Simulation summary

crystal & space group & case & method & remark & result \\
\hline
unsupported 5-cation-layer HfO2 (101) slab cleaved from the tetragonal P42/nmc phase & - & Miller indices referred to a 3.6 × 3.6 × 5.2 Å cell, 3 HCl adsorbed per 45 Å² surface cell on each side & r2SCAN on r2SCAN+rVV10 geometries & not checked against measurements; it may have no barrier to the lower form; some molecules are loosely bound and turn easily; sensitive to the arrangement of H; only metastable & vacuum-level difference ΔE_vac between the two sides (absolute value) 0.00 eV \\
polar orthorhombic (Pca21) ZrO2 with Mg on 3.12% of the cation sites and compensating vacancies on 1.56% of the O sites & - & (111) film with ε_xx = ε_yy = +3% in the film plane, one Zr31MgO63 SQS supercell, homogeneous reversal via space group Pbcm, O atoms traversing the cation planes & GGA-PBEsol & the same calculation in r2SCAN+rVV10 missed its lab check; the polar phase is strongly distorted; real films switch at far lower fields & theoretical intrinsic coercivity from the steepest slope of the polarization-reversal path, forward 15.0 MV/cm; theoretical intrinsic coercivity from the steepest slope of the polarization-reversal path, backward 16.5 MV/cm \\
the reaction Ta(C2H5)I4* → TaI4* + C2H5* on Al-terminated Al3Ta(110) & - & - & rev-vdW-DF2 & this method missed its lab check & E_a from the adsorbed reactant 0.29 eV \\
amorphous oxide with a metal composition of In:Ga:Zn = 2:1:1 & - & Ga atom (bonded to 4 O; 3.28 Å from the defect) at interstitial H (charge -1; as H on metal; nearest metals Ga at 1.6 Å, In at 2.1 Å, Ga at 2.9 Å, Ga at 3.3 Å and Ga at 3.7 Å) & r²SCAN & such values missed their lab check; a learned potential made the glass; usually not the lowest form at this charge; includes a lasting rearrangement of the glass & gallium-71 quadrupolar coupling C_Q 4.9 MHz; asymmetry η_Q of the quadrupole coupling tensor 0.40 \\
polar orthorhombic (Pca21) Hf0.5Zr0.5O2 with La on 6.25% of the cation sites and compensating vacancies on 1.56% of the O sites & - & (001) layer biaxially strained by -3%, one Hf15Zr15La2O63 quasirandom cell, no configurational averaging & r2SCAN+rVV10 & not checked against measurements & calculated electronic band gap (counting any defect levels) 4.19 eV \\
La1 Zn5 & P6/mmm, No. 191 & r²SCAN geometry & GGA-PBEsol & - & Fermi velocity averaged over the Fermi surface 5.94 ×10⁵ m/s \\
TiO2 in the rutile structure with Al on 2 of the Ti sites and 1 O site left vacant in 16 formula units & - & lowest-energy arrangement considered, -2% biaxial epitaxial strain, (101) film, SG P1, axes as in ideal rutile & LDA & not checked against measurements; the rutile cell can't hold a distortion that may lower it; for one orientation of the dopants; undoped rutile TiO2 comes out much too soft; includes local shifts around the defects & average polar shift of Ti in the a direction 0.032 angstrom; b component of the average Ti polar displacement 0.032 angstrom; mean polar off-centring of titanium along the c axis 0.000 angstrom \\
H2* → 2 H* on acac-precovered Ru(0001) (2.5 acac/nm²) & - & 1.59 nm² cell, acac: acetylacetonate & harmonic transition-state theory on optB88-vdW//rev-vdW-DF2 & the same calculation in rev-vdW-DF2 missed its lab check on clean surfaces' barriers & log10(k_f/s⁻¹) at 200 °C 13.0; log10(k_f/s⁻¹) at 300 °C 13.1; log10(k_f/s⁻¹) at 400 °C 13.1; log10(k_rev/s⁻¹) at 300 °C, per site at unit coverages 7.2; log10 of the reactive uptake coefficient at 300 °C, excluding site blocking by the layer 0.0 \\
originally bare rutile-type SnO2(110) slab with 2.3 O nm⁻² removed and 2 Cl added in place of each & - & cell area 1.29 nm² & HSE06//r2SCAN+rVV10 & sensitive to the slab's thickness & highest occupied state of the slab's upper half relative to the vacuum level -8.79 eV; conduction band minimum of the slab's upper half relative to vacuum -5.79 eV \\
amorphous Al2O3 with 7.2 OH per 100 Å² of surface & - & reaction SiPh(OMe)3 → SiPh(OMe)2* + OMe* (SiPh(OMe)3 = trimethoxy(phenyl)silane), supercell area of 2.22 nm² & optB88-vdW//r2SCAN+rVV10 & not checked against measurements; a product has no bond to the surface, and might desorb; one patch of a glass that a learned potential made; the slab has a lower form & reaction energy to the adsorbed products, relative to the separated reactants -1.36 eV \\
the reaction CH3C(O)CHCHCHCHCH* → CH2C(O)CHCHCHCHCH* + H* on Mo(110) & - & - & optB88-vdW//rev-vdW-DF2 & the same calculation in rev-vdW-DF2 missed its lab check & E_a from the adsorbed reactant 0.87 eV \\
hydrogenated amorphous silicon carbide (a-SiC:H, 42 at.% H, Si40C44H60 cell) & - & reaction Si-C + NH3 → Si-NH2 + H-C of one molecule with one Si-C bond, at a representative 1.9 Å Si–C bond, with the attacked Si coordinated by 4 C, and the leaving C by 2 H and 2 Si at 106°, 108° and 109° to that bond & rev-vdW-DF2 on r2SCAN+rVV10 geometries & not checked against measurements; the glass is a bond-switching model & energy of the molecular precursor state relative to the gas-phase molecule plus the empty glass 0.08 eV \\
monoclinic Ga2O3 & - & Hf_Ga, q = +1, 6-fold coordinated Ga site, host Ga–O bond lengths 1.94–2.07 Å & r²SCAN & - & Ga Bader charge averaged over 2 atoms located 3.4 Å from the center of the defect 1.91 e \\
InGaZnO4 (amorphous) & - & O atom (bonded to 1 In, 1 Ga and 1 Zn; 3.53 Å from the defect) at an O vacancy (charge 0; the missing O was bonded to 1 In, 2 Ga and 1 Zn; nearest metals In at 1.6 Å, Zn at 2.0 Å, Ga at 2.3 Å, Ga at 2.5 Å and Ga at 2.8 Å) & r²SCAN & not checked against measurements; a learned potential made the glass; with the core hole its sign may differ & initial-state O 1s core-level binding energy shift relative to the O average in the defect-free film -0.26 eV; initial-state chemical shift of the O 1s XPS binding energy from the same atom's defect-free value -0.06 eV \\
bare tungsten(110) & - & Mo(CO)6 adsorbed on a full inhibitor layer of pyridine (bound by pyridine → C5H4N* + ½ H2; 4.7 per nm²), 1.48 nm² slab cell, gas phase at 10 Pa & transition-state theory on optB88-vdW//r2SCAN+rVV10 & not checked against measurements; with estimated vibrations & log10(equilibrium coverage) of the molecularly adsorbed species at 250 °C, as a fraction of sites and with reactions neglected -8.1 \\
α-quartz SiO2(0001) slab with a geminal hydroxyl coverage of 9.7 OH/nm² & - & ordered monolayer of the aminosilane C15H35NSi (O-H* + R-SiMe2(NMe2) → O-SiMe2R* + HNMe2, R = undecyl), packing density 2.44 molecules/nm², 2 per supercell & BEEF-vdW on rev-vdW-DF2 geometries & not checked against measurements & energy of reaction per attached molecule starting from the unfunctionalised substrate and the gas (negative if downhill) -1.06 eV \\
C1 Si1 & P6_3mc, No. 186 & C primary knock-on atom (PKA), 4H, one of the symmetry-inequivalent sites, CN = 4 (Si), 192-atom box, 0 K, E_PKA = 42.8 eV, directed toward a NN ~3° off the bond line, 3° to the closest NN direction, 68° to c, impact parameter b = 0.1 Å for Si at 1.9 Å downrange, single run & HSE06 on r2SCAN geometries & not checked against measurements & excess energy of the relaxed damaged cell over the undamaged cell 16.03 eV \\
H-terminated Si(001)-(2×1) with rebonded SB steps & - & reaction SiH4(g) + H* → SiH3* + H2(g) (exchange with a surface group; the molecule's Si atom gives one of its own H atoms to the leaving group, and takes the surface's) at a surface Si atom that is rebonded to a step, surface supercell of 4.73 nm² & RPBE//r2SCAN+rVV10 & not checked against measurements & adsorption energy prior to reaction, negative for binding 0.13 eV; reaction energy after desorption of the gaseous product, relative to the separated reactants 0.01 eV; reaction energy to the adsorbed product state, referenced to the separated reactants, before desorption 0.02 eV; E_des (product) -0.02 eV \\
FeB-type HfSi & Pnma & r2SCAN structure, axes b < c < a & GGA-PBEsol & - & product of bulk resistivity and electron mean free path for current along a, with constant mean free path 31.3 ×10⁻¹⁶ Ω m²; b-axis ρ₀λ figure of merit in the constant-mean-free-path approximation 28.8 ×10⁻¹⁶ Ω m²; ρ₀λ product along c (constant mean free path approximation) 32.0 ×10⁻¹⁶ Ω m²; ρ×λ figure of merit (constant mean free path, from the isotropic average of the conductivity tensor) 30.6 ×10⁻¹⁶ Ω m² \\
aqueous F⁻ & - & singlet & B3LYP-D4/C-PCM with 12 explicit outer waters & - & average number of H-bonds donated to outer-shell waters 0.0; mean number of HOH···solute hydrogen bonds from the outer waters 4.3 \\
appearance of Cl⁺ from gaseous SiCl2I under electron impact (co-products: SiClI + 2 e⁻) & - & - & PBE0-D3(BJ)//ωB97X-D3(BJ) & not checked against measurements & thermochemical threshold E_th(0 K) 16.02 eV \\
gaseous HfCl(NH2)2 & - & name: diamidochlorohafnium & binary-encounter-Bethe (BEB) theory on Hartree-Fock orbitals with an ωB97M-V threshold & not checked against measurements; Hartree-Fock's electronic state may differ from DFT's & total electron-impact ionization cross section at 8 eV 0.305 Å²; total electron-impact ionization cross section at 10 eV 0.711 Å²; total electron-impact ionization cross section at 12 eV 1.23 Å²; total electron-impact ionization cross section at 15 eV 2.85 Å²; total electron-impact ionization cross section at 20 eV 5.75 Å²; total electron-impact ionization cross section at 30 eV 9.46 Å² \\
gas-phase reaction La(OtBu)3 → La(OtBu)2 + OtBu & - & - & ωB97M-V//PBE0-D3(BJ) & not checked against measurements & bond strength as the dissociation enthalpy at T = 298 K 460.4 kJ mol⁻¹; ΔG (298 K, 1 bar) 405 kJ mol⁻¹; ΔG (500 K, 1 bar) 364 kJ mol⁻¹; ΔG (700 K, 1 bar) 323 kJ mol⁻¹ \\
appearance of F⁺ from gaseous VF3 under electron impact (co-products: VF2 + 2 e⁻) & - & - & PBE0-D3(BJ)//ωB97X-D3(BJ) & not checked against measurements & thermochemical threshold E_th(0 K) 22.48 eV \\
product complex of the vapor-phase ligand redistribution SiF4 + Zn(C2H5)2 → SiF3CH2CH3 + Zn(C2H5)F & - & spin-zero state & PW6B95-D3(BJ)//ωB97X-D3(BJ) & not checked against measurements & H_rel (298 K, separated reactants as zero) -22.0 kJ mol⁻¹ \\
amorphous TiO2 with 4.1 OH per nm² & - & reaction MoCl5 → MoCl4* + Cl* at a full inhibitor layer of bis(dimethylamino)dimethylsilane (bound by SiMe2(NMe2)2 + H* → SiC4H12N* + C2H7N; 2.0 per nm²), 1.46 nm² cell & r2SCAN+rVV10 & not checked against measurements; in the adsorbed product the ligand only bridges to the surface; one patch of a glass that a learned potential made & reaction energy to the adsorbed products, relative to the separated reactants -0.83 eV \\
tetragonal (P42/nmc) Hf0.5Zr0.5O2 with Ge on 6.25% of the cation sites & - & clamped to the polar phase's (001) plane at +1% biaxial strain, in its own lowest orientation, one quasi-random Hf15Zr15Ge2O64 cell & HSE06 on r2SCAN+rVV10 geometries & the same calculation in r2SCAN+rVV10 missed its lab check; the tetragonal cell is distorted, and is tetragonal only on average & total energy relative to the ferroelectric orthorhombic (Pca2_1) film -3.2 meV per formula unit \\
Cu adatom on freestanding pristine 1H-WSe2 monolayer, biaxially stretched by 6% & - & - & r2SCAN+rVV10 & this method missed its lab check & binding energy at the most stable site, relative to the free atom (positive = bound) 1.89 eV; relative energy of the permeation transition state (reference: isolated atom) -1.21 eV; energy at the most stable site relative to bulk Cu 2.25 eV; energy relative to bulk Cu at the transition state for passing through 2.92 eV \\
the aqueous oxidation of the Si-Ge bond of SiHF2-GeH3 (a cluster model of SiGe) by HO2⁻ & - & 3 further explicit waters, etchant at 1 mol/L, multistep oxidation & PBE0-D3(BJ)/SMD//B3LYP-D4 & this method missed its lab check; ωB97M-V's barriers for Ge and SiGe are far above those from measured etch rates & Gibbs free energy barrier at 25 °C (largest rise from the reactants or any preceding minimum) 27.4 kJ mol⁻¹; log10 k (Eyring, per bond, k in s⁻¹, 25 °C, 1 M etchant) 8.0 \\
reaction 2 Ru(dmbd)(CO)3(g) + 3 SiH3CH3(g) → Ru2Si3(s) + 15/2 C2H2(g) + 6 CO(g) + 23/2 H2(g) & - & dmbd: 2,3-dimethylbutadiene & optB88-vdW//rev-vdW-DF2 & this method missed its lab check, putting depositions too far uphill & E_elec(products) − E_elec(reactants) 23.44 eV; Δ_rG at 200 °C, p_i = 1 bar for every gas 8.03 eV; Δ_rG at 300 °C, p_i = 1 bar for every gas 5.34 eV; Δ_rG at 400 °C, p_i = 1 bar for every gas 2.63 eV \\
In1 P1 & F-43m, No. 216 & Sn substituting for In at the (111) coherent twin boundary, twinned by rotation, not reflection, net charge +1 & r2SCAN (VASP) & - & Bader charge on Sn at the site closest to the fault plane 1.0 e; minimum Sn–P separation for the site nearest the fault plane 2.544 angstrom; off-center displacement of Sn at the site closest to the fault plane 0.00 angstrom; Bader charge on Sn in the bulk-like region far from the fault 1.0 e; shortest Sn–P bond length far from the fault 2.542 angstrom; off-center displacement of Sn far from the fault 0.00 angstrom \\
SiH3CH2CHCH2(ads) on PtSi(011) (b < a < c setting) with outermost Si layer & - & - & rev-vdW-DF2 & - & d_min(C–Si), adsorbate C to surface Si 1.93 angstrom; length of the longest C-C bond within the adsorbed species 1.57 angstrom; C–Si bond distance in the adsorbate 1.90 angstrom; maximum Si–H bond distance in the adsorbate 1.50 angstrom \\